Crystal	Symmetry	Case	Functional	Remark	Only stable charge state [e]
Mg3CdTe4	P-43m	Be on Cd's site, an ordered alloy	r²SCAN+rVV10 with HSE06 band edges	-	0.00
cubic InAl3As4	P-43m, no. 215	scandium on the aluminum site, an ordered alloy	HSE06	-	0.00
zinc-blende cadmium telluride	F-43m, no. 216	magnesium on the cadmium site	DD-RSH-CAM	-	0.00
cubic MgZn3Se4	P-43m, no. 215	cadmium on the magnesium site, an ordered alloy	HSE06	-	0.00
rhombohedral antimony telluride	R-3m, no. 166	platinum at an interstitial site	r²SCAN+rVV10 with HSE06 band edges	a lower state may be missing; a further charge may be stable; this method missed its lab check	0.00
cubic InAl3P4	P-43m, no. 215	cerium on the aluminum site, an ordered alloy	DD-RSH-CAM	not checked against measurements	0.00
monoclinic BiSbTe3	P2/m, no. 10	arsenic on the antimony site, an ordered alloy	HSE06	this method missed its lab check	0.00
B1 lead selenide	-	manganese on the lead site	DD-RSH-CAM	this method missed its lab check	0.00
hexagonal cadmium selenide	-	nickel on the cadmium site	DD-RSH-CAM	this method missed its lab check	0.00
tetragonal Al2SbAs	P-4m2, no. 115	bismuth on the arsenic site, an ordered alloy	r²SCAN+rVV10 with HSE06 band edges	-	0.00
InAlP2	P-4m2	La on Al's site	r²SCAN with HSE06 band edges	-	0.00
tetragonal lead titanate	-	calcium on the lead site	r²SCAN with HSE06 band edges	-	0.00
GaAlSb2	P-4m2	Y on Al's site, an ordered alloy	HSE06	-	0.00
Aurivillius-phase strontium bismuth tantalate	Cmc21, no. 36	calcium on the strontium site	HSE06	a further charge may be stable	0.00
cubic In3AlAs4	P-43m, no. 215	vanadium on the indium site, an ordered alloy	HSE06	this method missed its lab check	0.00
tausonite (strontium titanate)	-	barium on the strontium site	r²SCAN with HSE06 band edges	a further charge may be stable	0.00